Relaxed structures from a DFT study of B on Si's site next to a vacancy of Si in SiC (F-43m)

They can include metastable forms and reference structures, such as a clean host or a free molecule. Learned potentials proposed many of the starting structures, and made any amorphous part.

A periodic cell (BC128Si126, charge -1), relaxed in r2SCAN:
255
Lattice="-8.7134 8.7134 8.7134 8.7134 -8.7134 8.7134 8.7134 8.7134 -8.7134" pbc="T T T"
C 7.621 7.625 -7.622
Si 6.533 8.714 -6.533
C 5.444 7.624 -5.444
Si 6.535 6.531 -4.358
Si 4.355 8.714 -4.355
C 5.445 5.443 -3.27
C 9.803 5.445 -3.271
C 3.265 7.624 -3.266
C 7.624 7.624 -3.269
C 5.445 9.804 -3.269
C 3.271 11.989 -3.272
Si 13.068 2.18 -2.18
Si 6.536 4.344 -2.191
Si 2.175 4.361 -2.176
Si 10.891 4.357 -2.18
Si 4.355 6.532 -2.18
Si 8.715 6.533 -2.181
Si 2.172 8.714 -2.173
Si 6.534 8.713 -2.181
Si 4.356 10.896 -2.182
C 3.262 1.094 -1.088
C 7.633 1.087 -1.083
C 16.333 1.092 -1.087
C 5.443 3.272 -1.086
C 9.802 3.266 -1.093
C 3.264 5.449 -1.088
C 7.623 5.441 -1.095
C 1.081 7.629 -1.081
C 5.445 7.624 -1.092
C 3.268 9.805 -1.092
C 7.622 9.803 -1.093
C 1.09 11.981 -1.091
C 3.27 14.155 -1.087
Si 8.719 -0.002 0.001
Si 13.068 0.001 -0.002
Si 17.421 0.003 0.004
Si 2.175 2.183 0.001
Si 6.535 2.177 -0.005
Si 10.891 2.18 -0.002
Si -0.004 4.367 0.004
Si 4.353 4.36 0
Si 8.714 4.355 -0.004
Si 2.171 6.54 0.002
Si 6.533 6.531 -0.005
Si -0.027 8.711 0.028
Si 4.355 8.714 -0.002
Si 8.71 8.712 -0.005
Si 2.174 10.889 0.002
Si -0.003 13.064 0.002
C 7.627 -1.091 1.09
C 11.982 -1.09 1.09
C 1.087 1.091 1.09
C 5.445 1.089 1.086
C 9.806 1.089 1.091
C 14.157 1.091 1.09
C -1.09 3.269 1.09
C 3.263 3.272 1.09
C 7.624 3.267 1.088
C 11.981 3.269 1.088
C 5.444 5.447 1.089
C 9.802 5.447 1.086
C 1.08 5.457 1.092
C 3.268 7.626 1.089
C 7.62 7.622 1.085
C -1.135 7.68 1.138
C 1.091 9.803 1.086
C 5.446 9.804 1.086
C -1.087 11.98 1.088
C 3.268 11.979 1.088
C 1.089 14.159 1.087
Si 2.178 0.001 2.177
Si 6.535 0 2.176
Si 10.894 0 2.18
Si -0.001 2.182 2.179
Si 4.354 2.179 2.176
Si 8.716 2.181 2.177
Si 13.07 2.183 2.179
Si -2.177 4.367 2.179
Si 2.171 4.365 2.178
Si 6.533 4.355 2.176
Si 10.902 4.369 2.176
Si 4.354 6.536 2.178
Si 8.709 6.532 2.175
Si -0.029 6.566 2.173
B -2.166 8.721 2.175
Si 2.171 8.714 2.177
Si 6.534 8.714 2.177
Si -0.031 10.857 2.179
Si 4.355 10.891 2.178
Si -2.176 13.063 2.176
Si 2.171 13.062 2.177
Si 0 15.247 2.178
C -3.032 7.604 3.049
C -1.148 9.734 3.19
C 7.62 -3.263 3.268
C 1.09 -1.088 3.267
C 5.444 -1.088 3.266
C 9.804 -1.089 3.268
C -1.089 1.09 3.269
C 3.268 1.088 3.267
C 7.625 1.09 3.266
C 11.982 1.091 3.268
C -3.267 3.272 3.267
C 1.093 3.265 3.269
C 5.445 3.266 3.266
C 9.807 3.273 3.265
C -1.075 5.438 3.268
C 3.267 5.446 3.268
C 7.621 5.444 3.266
C 1.089 7.624 3.266
C 5.446 7.624 3.268
C 9.793 7.621 3.264
C 3.267 9.802 3.266
C -3.263 11.98 3.264
C 1.079 11.969 3.261
C -1.088 14.159 3.265
C 3.264 14.157 3.266
Si 10.888 6.533 4.339
Si -2.165 6.577 4.329
Si -0.033 8.72 4.319
Si -2.171 10.85 4.3
Si 4.355 -4.356 4.358
Si 8.707 -4.349 4.36
Si 2.179 -2.178 4.357
Si 6.533 -2.175 4.359
Si 10.892 -2.181 4.357
Si 0.002 0.001 4.358
Si 4.357 0 4.359
Si 8.713 0.001 4.358
Si -2.179 2.183 4.356
Si 2.181 2.178 4.358
Si 6.533 2.176 4.358
Si 10.893 2.183 4.357
Si -4.351 4.373 4.351
Si 0.004 4.358 4.355
Si 4.355 4.355 4.358
Si 8.708 4.352 4.355
Si 2.173 6.539 4.353
Si 6.534 6.533 4.358
Si 4.354 8.714 4.356
Si 2.17 10.889 4.352
Si -4.353 13.06 4.352
Si 0.001 13.063 4.35
C 11.974 -5.44 5.449
C 5.444 -3.265 5.447
C 9.799 -3.263 5.449
C 3.268 -1.089 5.447
C 7.623 -1.087 5.446
C 1.094 1.088 5.45
C 5.446 1.088 5.447
C 9.803 1.092 5.445
C -1.087 3.269 5.445
C 3.271 3.264 5.449
C 7.621 3.263 5.446
C 1.093 5.444 5.447
C 5.446 5.442 5.449
C 9.793 5.437 5.442
C -3.258 5.467 5.426
C -1.078 7.624 5.448
C 3.267 7.623 5.445
C 7.623 7.624 5.446
C 1.078 9.799 5.432
C 5.445 9.803 5.445
C -1.085 11.972 5.429
C 3.265 11.98 5.443
C 7.619 -5.439 5.45
C -3.157 9.908 5.544
Si 8.707 -6.529 6.539
Si 6.533 -4.346 6.544
Si 4.36 -2.173 6.543
Si 8.71 -2.173 6.543
Si 2.188 0.001 6.545
Si 6.535 0.001 6.544
Si 0.002 2.18 6.536
Si 4.36 2.174 6.545
Si 8.71 2.175 6.54
Si 6.534 4.346 6.544
Si -2.176 4.369 6.523
Si 2.181 4.355 6.536
Si 10.891 4.359 6.533
Si -4.341 6.539 6.526
Si 0.003 6.537 6.531
Si 4.356 6.534 6.535
Si 8.713 6.533 6.534
Si -2.172 8.699 6.528
Si 2.17 8.714 6.526
Si 6.534 8.714 6.535
Si -4.37 10.891 6.528
Si -0.003 10.888 6.524
C 5.444 -5.445 7.623
C 9.798 -5.441 7.627
C 3.266 -3.267 7.624
C 7.621 -3.255 7.635
C 1.089 -1.091 7.623
C 5.446 -1.088 7.628
C 3.281 1.085 7.639
C 7.626 1.089 7.625
C -3.266 3.274 7.617
C 1.093 3.265 7.627
C 5.451 3.254 7.637
C -1.086 5.447 7.623
C 3.271 5.443 7.626
C 7.623 5.444 7.625
C -3.264 7.623 7.624
C 1.093 7.622 7.625
C 5.445 7.624 7.624
C 9.792 7.626 7.631
C 3.264 9.803 7.62
Si 6.533 -6.531 8.715
Si 4.359 -4.352 8.714
Si 2.183 -2.175 8.716
Si 6.541 -2.145 8.746
Si 6.533 2.142 8.749
Si -2.179 2.182 8.709
Si 2.188 2.173 8.719
Si 4.362 4.348 8.716
Si -4.356 4.355 8.714
Si 0.003 4.356 8.712
Si -6.536 6.535 8.71
Si -2.176 6.534 8.712
Si 2.181 6.533 8.713
Si 6.534 6.533 8.714
Si -4.357 8.714 8.707
Si 4.394 0.007 8.752
C 5.446 -3.27 9.797
C 3.266 -1.087 9.802
C 1.079 1.088 9.796
C -1.09 3.269 9.801
C 3.282 3.256 9.805
C -3.267 5.446 9.802
C 1.094 5.442 9.803
C 5.447 5.445 9.803
C -5.446 7.625 9.799
C 5.521 1.019 9.869
Si 4.386 -2.131 10.892
Si 2.175 -0.015 10.89
Si 4.412 2.135 10.893
Si 0 2.179 10.892
Si 2.187 4.345 10.892
Si -2.179 4.358 10.892
Si -4.359 6.534 10.89
Si 0.002 6.533 10.892
Si 4.358 6.531 10.892
C 3.148 1.204 11.878
C 3.285 -3.246 11.973
C -1.091 1.09 11.981
C -3.268 3.269 11.981
C 1.076 3.279 11.983
C 3.269 5.443 11.982
Si 0 0.001 13.07
Si -2.179 2.181 13.072
Si 2.169 2.187 13.084
C 1.079 1.096 14.164
C 3.15 -1.196 14.263
Si 2.171 0.018 15.249

A periodic cell (BC128Si126, charge -1), relaxed in HSE06:
255
Lattice="-8.6976 8.6976 8.6976 8.6976 -8.6976 8.6976 8.6976 8.6976 -8.6976" pbc="T T T"
Si 8.691 8.7 -8.692
C 7.607 7.611 -7.607
Si 8.697 6.522 -6.523
Si 6.521 8.698 -6.52
C 5.434 7.61 -5.434
Si 6.523 6.519 -4.35
Si 4.347 8.698 -4.347
C 5.435 5.432 -3.264
C 9.785 5.435 -3.265
C 3.259 7.611 -3.259
C 7.61 7.61 -3.262
C 5.435 9.786 -3.263
C 3.265 11.967 -3.266
Si 4.335 2.177 -2.177
Si 13.044 2.176 -2.176
Si 6.524 4.335 -2.187
Si 10.872 4.349 -2.175
Si 2.17 4.354 -2.171
Si 4.347 6.52 -2.176
Si 8.699 6.521 -2.176
Si 2.168 8.698 -2.168
Si 6.521 8.697 -2.177
Si 4.348 10.876 -2.177
C 3.256 1.092 -1.085
C 7.62 1.085 -1.08
C 16.304 1.089 -1.084
C 1.082 3.267 -1.083
C 5.433 3.267 -1.082
C 9.783 3.259 -1.091
C 14.131 3.262 -1.088
C 3.258 5.44 -1.085
C 7.609 5.43 -1.093
C 1.078 7.616 -1.078
C 5.435 7.609 -1.09
C 9.784 7.609 -1.088
C 3.262 9.788 -1.089
C 7.607 9.785 -1.091
C 1.088 11.96 -1.089
C 3.264 14.129 -1.084
Si 8.703 -0.002 0.002
Si 13.044 0 -0.001
Si 2.17 2.179 0.002
Si 6.523 2.173 -0.005
Si 10.872 2.176 -0.001
Si 8.698 4.347 -0.004
Si -0.005 4.36 0.005
Si 4.345 4.353 0.001
Si 2.166 6.528 0.003
Si 6.521 6.519 -0.005
Si -0.028 8.695 0.029
Si 4.347 8.698 -0.001
Si 8.694 8.696 -0.005
Si 2.17 10.869 0.002
Si -0.003 13.04 0.002
Si 4.349 13.044 0.001
C 3.261 -1.086 1.085
C 7.613 -1.089 1.088
C 11.96 -1.088 1.089
C 1.085 1.089 1.089
C 5.435 1.087 1.085
C 9.788 1.087 1.09
C 14.131 1.088 1.088
C -1.088 3.263 1.089
C 3.257 3.266 1.089
C 7.61 3.261 1.086
C 11.959 3.263 1.086
C 1.077 5.448 1.091
C 5.434 5.437 1.088
C 9.784 5.436 1.085
C 3.262 7.612 1.087
C 7.606 7.608 1.084
C -1.137 7.671 1.14
C 1.089 9.785 1.084
C 5.436 9.787 1.085
C -1.085 11.958 1.086
C 3.262 11.957 1.087
C 1.087 14.133 1.086
Si 2.174 0 2.174
Si 6.523 0 2.173
Si 10.874 0 2.176
Si -0.001 2.178 2.176
Si 4.346 2.175 2.173
Si 8.701 2.177 2.174
Si 13.047 2.179 2.176
Si 6.521 4.347 2.173
Si -2.173 4.36 2.176
Si 2.166 4.357 2.175
Si 10.883 4.361 2.172
Si 4.346 6.525 2.175
Si 8.693 6.52 2.171
Si -0.031 6.556 2.17
B -2.157 8.705 2.165
Si 2.167 8.698 2.174
Si 6.522 8.698 2.173
Si -0.031 10.837 2.175
Si 4.347 10.871 2.175
Si -2.171 13.039 2.172
Si 2.166 13.038 2.174
C -3.026 7.593 3.043
C -1.148 9.713 3.181
C 7.606 -3.257 3.262
C 11.96 -3.265 3.263
C 1.088 -1.087 3.261
C 5.434 -1.086 3.261
C 9.786 -1.088 3.262
C -1.087 1.088 3.264
C 3.262 1.086 3.261
C 7.612 1.088 3.26
C 11.96 1.089 3.263
C -3.261 3.265 3.262
C 1.091 3.259 3.264
C 5.435 3.26 3.261
C 9.79 3.268 3.259
C -1.073 5.428 3.263
C 3.261 5.436 3.263
C 7.607 5.433 3.26
C 1.087 7.61 3.261
C 5.436 7.61 3.263
C 9.775 7.607 3.258
C 3.262 9.784 3.261
C 1.077 11.947 3.255
C -3.257 11.958 3.259
C -1.087 14.133 3.26
C 3.258 14.131 3.26
Si 2.175 -2.174 4.35
Si -2.175 2.178 4.349
Si 10.874 2.178 4.349
Si 0.004 4.35 4.347
Si 8.692 4.343 4.348
Si -4.343 4.364 4.344
Si 2.169 6.527 4.346
Si 10.866 6.518 4.33
Si -2.16 6.564 4.32
Si -0.034 8.704 4.31
Si 4.347 8.698 4.349
Si -2.164 10.831 4.29
Si 2.166 10.869 4.345
Si -4.345 13.036 4.344
Si 0.001 13.04 4.343
Si 4.347 -4.348 4.35
Si 8.691 -4.341 4.353
Si 6.521 -2.171 4.351
Si 10.872 -2.177 4.35
Si 0.002 0 4.351
Si 4.349 0 4.351
Si 8.698 0 4.351
Si 2.177 2.173 4.351
Si 6.521 2.171 4.351
Si 4.347 4.347 4.351
Si 6.522 6.52 4.351
C 7.605 -5.429 5.441
C 11.953 -5.43 5.44
C 5.433 -3.259 5.438
C 9.781 -3.257 5.44
C 3.262 -1.087 5.437
C 7.609 -1.085 5.437
C 1.092 1.086 5.441
C 5.436 1.085 5.437
C 9.786 1.09 5.436
C -1.085 3.262 5.436
C 3.265 3.258 5.44
C 7.607 3.257 5.436
C 1.092 5.434 5.438
C 5.436 5.431 5.44
C 9.775 5.427 5.432
C -3.252 5.458 5.416
C -1.076 7.609 5.439
C 3.261 7.609 5.436
C 7.609 7.61 5.436
C 1.075 9.78 5.421
C 5.435 9.785 5.436
C -1.084 11.949 5.418
C 3.259 11.958 5.434
C -3.15 9.892 5.536
Si 8.69 -6.516 6.529
Si 6.521 -4.338 6.533
Si 4.352 -2.169 6.531
Si 8.694 -2.169 6.532
Si 2.184 0 6.534
Si 6.523 0 6.533
Si 0.002 2.175 6.524
Si 4.353 2.17 6.534
Si 8.694 2.171 6.529
Si 2.177 4.347 6.525
Si 6.522 4.338 6.533
Si -2.171 4.361 6.512
Si 10.872 4.35 6.521
Si -4.332 6.523 6.518
Si 0.003 6.525 6.52
Si 4.348 6.522 6.524
Si 8.697 6.521 6.523
Si -2.165 8.682 6.52
Si 2.166 8.698 6.514
Si 6.522 8.698 6.524
Si -0.003 10.867 6.512
C 3.26 -3.262 7.61
C 7.606 -3.248 7.622
C 5.436 -1.087 7.614
C 3.276 1.082 7.626
C 7.612 1.087 7.611
C 5.442 3.247 7.624
C -3.26 3.268 7.604
C 1.091 3.258 7.614
C -1.084 5.436 7.61
C 3.265 5.433 7.613
C 7.61 5.434 7.611
C -3.258 7.609 7.611
C 1.091 7.608 7.612
C 5.435 7.61 7.611
C 9.774 7.612 7.619
C 3.258 9.784 7.607
Si 6.521 -6.519 8.7
Si 4.351 -4.344 8.699
Si 2.179 -2.172 8.7
Si 6.529 -2.14 8.732
Si 4.387 0.006 8.737
Si 6.521 2.138 8.734
Si -2.175 2.178 8.694
Si 2.184 2.169 8.704
Si 0.003 4.347 8.697
Si 4.354 4.34 8.701
Si -6.524 6.523 8.695
Si -2.172 6.522 8.697
Si 2.177 6.52 8.698
Si 6.522 6.521 8.699
Si -4.349 8.698 8.692
C 5.436 -3.265 9.779
C 3.26 -1.085 9.784
C 1.077 1.085 9.778
C 3.277 3.249 9.788
C -1.088 3.263 9.784
C -3.261 5.436 9.785
C 1.092 5.431 9.786
C 5.437 5.435 9.786
C 5.515 1.014 9.854
Si 4.381 -2.128 10.871
Si 2.169 -0.016 10.868
Si 4.406 2.132 10.871
Si 0 2.175 10.872
Si -2.175 4.35 10.873
Si 2.184 4.337 10.873
Si -4.351 6.522 10.871
Si 0.003 6.52 10.873
Si 4.35 6.519 10.873
C 3.141 1.202 11.857
C 3.279 -3.24 11.952
C -1.089 1.088 11.96
C -3.262 3.262 11.96
C 1.074 3.273 11.962
Si -0.001 0 13.047
Si -2.176 2.177 13.049
Si 2.163 2.185 13.062
C 1.076 1.094 14.139
C 3.141 -1.196 14.241
Si 2.163 0.018 15.225

A periodic cell (BC128Si126, charge -1, net moment 2 μB), relaxed in HSE06:
255
Lattice="-8.6976 8.6976 8.6976 8.6976 -8.6976 8.6976 8.6976 8.6976 -8.6976" pbc="T T T"
Si 8.692 8.699 -8.692
C 7.606 7.611 -7.606
Si 6.52 8.698 -6.52
C 5.433 7.609 -5.434
Si 13.045 4.348 -4.348
Si 6.522 6.518 -4.35
Si 4.346 8.697 -4.346
C 3.258 3.262 -3.258
C 5.434 5.431 -3.263
C 9.784 5.434 -3.266
C 3.258 7.61 -3.258
C 7.609 7.609 -3.263
C 5.434 9.786 -3.263
C 3.266 11.968 -3.266
Si 13.044 2.175 -2.176
Si 2.172 4.35 -2.173
Si 6.523 4.334 -2.186
Si 10.871 4.348 -2.177
Si 4.347 6.519 -2.175
Si 8.697 6.52 -2.178
Si 2.167 8.698 -2.168
Si 6.52 8.697 -2.178
Si 4.348 10.877 -2.177
Si 2.175 13.049 -2.175
C 3.257 1.091 -1.082
C 7.623 1.084 -1.075
C 1.083 3.266 -1.083
C 5.433 3.266 -1.081
C 9.783 3.259 -1.091
C 3.257 5.438 -1.085
C 7.609 5.43 -1.093
C 11.957 5.435 -1.09
C 1.076 7.615 -1.076
C 5.434 7.609 -1.09
C 9.782 7.609 -1.091
C 3.262 9.788 -1.089
C 7.606 9.785 -1.093
C 1.088 11.96 -1.088
C 3.265 14.125 -1.079
C 1.077 16.309 -1.077
Si 8.705 -0.002 0.005
Si 13.044 0 -0.001
Si 2.171 2.178 0.003
Si 6.524 2.173 -0.003
Si 10.871 2.176 -0.001
Si 8.698 4.347 -0.004
Si -0.005 4.359 0.004
Si 4.346 4.352 0.002
Si 2.166 6.527 0.003
Si 6.521 6.519 -0.005
Si -0.03 8.698 0.03
Si 4.347 8.698 -0.002
Si 8.692 8.696 -0.007
Si 2.169 10.869 0.002
Si -0.003 13.041 0.002
Si 4.349 13.042 0.004
Si 2.174 15.219 -0.001
C 3.261 -1.087 1.087
C 7.614 -1.09 1.09
C 11.961 -1.088 1.089
C 1.084 1.089 1.09
C 5.435 1.088 1.087
C 9.79 1.087 1.092
C 14.131 1.088 1.088
C -1.09 3.265 1.089
C 3.256 3.267 1.09
C 7.611 3.262 1.087
C 11.959 3.264 1.086
C 1.075 5.449 1.092
C 5.434 5.437 1.088
C 9.784 5.437 1.084
C 3.261 7.612 1.087
C 7.607 7.608 1.083
C -1.144 7.669 1.143
C 1.088 9.785 1.085
C 5.436 9.786 1.085
C -1.085 11.958 1.085
C 3.262 11.955 1.089
C 1.086 14.132 1.087
Si 2.173 0 2.174
Si 6.524 0 2.174
Si 10.875 -0.001 2.177
Si -0.002 2.178 2.176
Si 4.346 2.176 2.174
Si 8.702 2.177 2.174
Si 13.046 2.178 2.175
Si 6.522 4.348 2.173
Si -2.176 4.36 2.176
Si 2.166 4.358 2.175
Si 10.882 4.362 2.172
Si 4.347 6.525 2.175
Si 8.695 6.522 2.171
Si -0.031 6.556 2.171
B -2.166 8.723 2.166
Si 2.167 8.698 2.174
Si 6.523 8.698 2.173
Si -0.032 10.838 2.175
Si 4.347 10.87 2.176
Si -2.173 13.038 2.173
Si 2.166 13.037 2.175
Si -0.002 15.218 2.175
C -3.032 7.608 3.031
C -1.151 9.715 3.181
C 7.609 -3.26 3.263
C 1.087 -1.087 3.262
C 5.435 -1.087 3.261
C 9.787 -1.089 3.263
C -1.088 1.088 3.264
C 3.261 1.087 3.262
C 7.613 1.088 3.261
C 11.96 1.089 3.263
C -3.262 3.266 3.262
C 1.087 3.262 3.264
C 5.435 3.261 3.261
C 9.791 3.269 3.26
C -1.083 5.437 3.263
C 3.261 5.437 3.263
C 7.608 5.435 3.26
C 1.086 7.611 3.261
C 5.436 7.61 3.262
C 9.779 7.608 3.257
C 3.261 9.783 3.261
C 1.076 11.946 3.256
C -3.259 11.955 3.258
C -1.088 14.132 3.26
C 3.258 14.13 3.26
Si 2.174 -2.175 4.349
Si -2.176 2.178 4.349
Si 10.874 2.179 4.349
Si 8.693 4.345 4.349
Si -4.344 4.366 4.343
Si 0 4.353 4.349
Si 2.169 6.527 4.346
Si 10.87 6.523 4.335
Si -2.165 6.571 4.332
Si -0.035 8.705 4.31
Si 4.347 8.698 4.349
Si -2.169 10.829 4.296
Si 2.165 10.868 4.345
Si -4.345 13.033 4.344
Si -0.001 13.038 4.343
Si 8.695 -4.346 4.352
Si 6.523 -2.173 4.351
Si 10.873 -2.178 4.35
Si 0.001 0 4.351
Si 4.349 0 4.35
Si 8.699 0 4.35
Si 2.176 2.175 4.351
Si 6.522 2.172 4.35
Si 4.348 4.348 4.35
Si 6.523 6.521 4.351
C 7.607 -5.431 5.441
C 5.434 -3.26 5.437
C 9.782 -3.259 5.44
C 3.262 -1.088 5.436
C 7.61 -1.086 5.436
C 1.091 1.087 5.44
C 5.436 1.085 5.436
C 9.786 1.09 5.435
C -1.087 3.264 5.436
C 3.264 3.259 5.439
C 7.608 3.258 5.436
C 1.09 5.435 5.438
C 5.437 5.432 5.439
C 9.776 5.428 5.432
C -3.254 5.46 5.418
C -1.078 7.612 5.441
C 3.261 7.61 5.435
C 7.611 7.611 5.436
C 1.074 9.78 5.421
C 5.436 9.785 5.436
C -1.084 11.948 5.419
C 3.258 11.957 5.433
C -5.548 7.499 5.548
C -3.147 9.884 5.541
Si 8.695 -6.519 6.527
Si 6.522 -4.339 6.532
Si 4.351 -2.17 6.529
Si 8.694 -2.17 6.531
Si 2.183 0.001 6.532
Si 6.524 0 6.53
Si 0.001 2.176 6.524
Si 4.353 2.171 6.532
Si 8.695 2.172 6.528
Si 2.176 4.348 6.524
Si 6.523 4.339 6.532
Si -2.172 4.362 6.513
Si -4.336 6.523 6.525
Si 0.003 6.525 6.521
Si 4.348 6.522 6.523
Si 8.698 6.522 6.523
Si -6.528 8.712 6.528
Si -2.165 8.686 6.527
Si 2.165 8.698 6.514
Si 6.523 8.698 6.524
Si -4.359 10.869 6.521
Si -0.005 10.867 6.514
C 7.607 -7.608 7.613
C 5.434 -5.435 7.61
C 7.606 -3.249 7.622
C 5.436 -1.087 7.611
C 3.276 1.083 7.623
C 7.612 1.087 7.61
C 5.442 3.248 7.622
C -3.26 3.269 7.604
C 1.09 3.259 7.612
C -1.084 5.437 7.611
C 3.265 5.434 7.611
C 7.61 5.435 7.611
C -3.257 7.608 7.616
C 1.091 7.609 7.612
C 5.436 7.611 7.611
C 3.257 9.784 7.607
Si 6.521 -6.519 8.7
Si 4.349 -4.344 8.698
Si 2.176 -2.172 8.695
Si 6.526 -2.141 8.728
Si 4.387 0.007 8.732
Si 6.522 2.141 8.73
Si -2.175 2.177 8.693
Si 2.183 2.169 8.702
Si 0.003 4.347 8.697
Si 4.354 4.341 8.698
Si -2.172 6.522 8.7
Si 2.178 6.52 8.698
Si 6.522 6.521 8.699
Si -4.349 8.698 8.695
C 5.434 -3.261 9.78
C 3.256 -1.085 9.775
C 5.517 1.017 9.848
C 1.074 1.084 9.772
C -1.088 3.262 9.784
C 3.278 3.251 9.782
C -3.261 5.435 9.787
C 1.093 5.43 9.786
C 5.437 5.435 9.785
Si 4.366 -2.127 10.863
Si 2.171 -0.012 10.862
Si 4.402 2.131 10.867
Si 0.002 2.173 10.871
Si -2.174 4.348 10.873
Si 2.186 4.334 10.872
Si -4.351 6.521 10.872
Si 0.004 6.519 10.874
Si 4.349 6.518 10.873
C 3.157 1.187 11.845
C 3.28 -3.237 11.951
C -1.087 1.088 11.96
C -3.262 3.261 11.96
C 1.08 3.266 11.962
C 3.263 5.431 11.961
Si 0.003 0 13.046
Si -2.174 2.176 13.049
Si 2.177 2.171 13.056
C 1.082 1.091 14.138
